Computed values

coesite (SiO2) (space group No. 15), ε_biax = -1.5% in the (001) plane; non-SCC DFTB (tight binding); softest optical mode frequency at q = 0 (negative if unstable) 77.30 cm-1